| formula | space group | case | functional | remark | result |
|---|---|---|---|---|---|
| cubic HfC | Fm-3m | Co in solid solution, chemical potentials bounded by the elemental phases or spontaneous vacancy formation, competing compounds not considered | PBEsol on r²SCAN geometries | the same calculation in r2SCAN missed its lab check; this route is in doubt | equilibrium activation energy of diffusion by Hf vacancies, from its most stable site (Hf-rich) 11.64 eV; equilibrium activation energy of diffusion by C vacancies, from its most stable site (Hf-rich) 1.99 eV; equilibrium activation energy of diffusion by Hf vacancies, from its most stable site (C-rich) 9.27 eV; equilibrium activation energy of diffusion by C vacancies, from its most stable site (C-rich) 4.49 eV |
| cubic HfN | Fm-3m | Ge in solid solution, chemical potentials bounded by the elemental phases or spontaneous vacancy formation, competing compounds not considered | RPBE on r²SCAN geometries | the same calculation in r2SCAN missed its lab check | equilibrium activation energy of diffusion by Hf vacancies, from its most stable site (Hf-rich) 5.14 eV; equilibrium activation energy of diffusion by N vacancies, from its most stable site (Hf-rich) 3.23 eV; equilibrium activation energy of diffusion by Hf vacancies, from its most stable site (N-rich) 2.98 eV; equilibrium activation energy of diffusion by N vacancies, from its most stable site (N-rich) 4.14 eV |